RPA@r²SCAN run on La2SeSF2 (Imm2) finished: energy of mixing ΔE_mix (reference states: LaSF and LaSeF, both in space group P6̄m2) = 9.223 meV/atom